Relaxed structures from a DFT study of HBr adsorbed on InP(100)-(2×2), ending in P dimers with one H each

They can include metastable forms and reference structures, such as a clean host or a free molecule. Learned potentials proposed many of the starting structures, and made any amorphous part.

A slab (BrH9In32P40), relaxed in r2SCAN+rVV10 with the first 36 atoms held:
82
Lattice="11.7716 0 0 0 11.7716 0 0 0 31" pbc="T T F"
H 9.888 3.954 5
H 4.827 4.875 5
H 4.002 9.84 5
H 10.713 10.761 5
P 0.841 0.858 5.992
P 7.988 2.084 5.992
P 6.727 6.744 5.992
P 2.102 7.97 5.992
P 9.548 3.659 6.342
P 5.167 5.169 6.342
P 3.662 9.545 6.342
P 11.052 11.055 6.342
In 8.865 0.208 7.516
In 11.735 2.735 7.516
In 6.096 2.969 7.502
In 8.619 5.86 7.502
In 2.979 6.093 7.516
In 5.849 8.621 7.516
In 0.21 8.854 7.502
In 2.733 11.746 7.502
P 4.414 1.472 8.81
P 10.3 7.357 8.81
P 1.472 4.414 8.851
P 7.357 10.3 8.851
P 7.357 4.414 9.139
P 1.472 10.3 9.139
P 10.3 1.472 9.177
P 4.414 7.357 9.177
In 0 0 10.48
In 5.886 0 10.48
In 2.943 2.943 10.48
In 8.829 2.943 10.48
In 0 5.886 10.48
In 5.886 5.886 10.48
In 2.943 8.829 10.48
In 8.829 8.829 10.48
P 7.295 1.51 11.939
P 4.451 4.358 11.934
P 10.258 4.479 11.94
P 1.534 1.422 11.968
P 7.418 7.319 11.952
P 1.42 7.403 11.966
P 10.348 10.238 11.955
P 4.367 10.357 11.962
In 8.844 0.013 13.269
In 11.758 2.949 13.28
In 2.969 5.89 13.291
In 5.865 8.81 13.285
In 5.855 2.931 13.526
In 8.841 5.888 13.55
In 2.969 0.004 13.588
In 11.754 8.821 13.573
P 10.224 1.55 14.689
P 1.462 4.431 14.663
P 4.524 7.251 14.728
P 7.333 10.328 14.654
P 7.366 4.373 15.021
P 1.465 10.297 15.127
P 4.412 1.505 15.16
P 10.306 7.337 15.16
In 11.71 0.297 16.304
In 2.988 8.523 16.284
In 8.729 9.019 16.291
In 6.175 0.038 16.359
In 2.675 3.015 16.373
In 0.237 5.801 16.408
In 8.821 2.817 16.522
In 5.861 5.815 16.551
P 5.055 9.687 17.484
P 9.588 11.101 17.55
P 11.073 3.65 17.589
P 3.588 5.152 17.62
P 6.634 8.114 17.57
P 0.856 2.074 17.9
P 2.079 6.767 17.913
P 7.999 0.841 17.956
Br 7.428 4.673 18.58
H 10.774 3.981 18.931
H 4.847 9.851 18.874
H 9.915 10.703 18.867
H 3.891 4.816 18.96
H 6.851 8.019 18.962
